benzotriazole adsorbed on bare W(110), adsorbed without dissociation, 0.88/nm² / r2SCAN+rVV10 / shortest interfacial C-W bond, adsorbate C to substrate W: 2.20 Å / shortest interfacial N-W bond, adsorbate N to substrate W: 2.17 Å / shortest interfacial H-W bond, adsorbate H to substrate W: 2.22 Å / largest change in d(N–N) from the free to the adsorbed molecule: 0.173 Å / largest change in d(C–C) from the free to the adsorbed molecule: 0.093 Å / largest-magnitude change in C-N bond length on adsorption (signed): 0.084 Å